Q: What does DFT-r2SCAN give for Ag12CuAu in Cmmm?
A: The average volume per atom is 16.9 Å³/atom.

Q: What does MACE-MPA-0 (machine-learned potential) give for AgCuAl in P2₁/m, No. 11?
A: The average volume per atom is 14.8 Å³/atom.